DFT results

initially bare Mo(110), then modified (added Br: 3.6 per nm²), recoil ejection of MoBr from the surface, kick along the outward normal to the group MoBr as a whole with ligands that it shared with its neighbours, which has 10 Mo-Mo and 2 Br-Mo bonds to the surface and whose Mo lies 2.07 Å below the highest atom, 0.84 nm² cell at 0 K, one trajectory after a recoil of 9.744 eV by r2SCAN molecular dynamics → surface-normal KE of MoBr at 169.7 fs 1.07 eV, surface-normal KE of MoBr at 229.36 fs 0.45 eV, surface-normal KE of MoBr at 313.36 fs 0.22 eV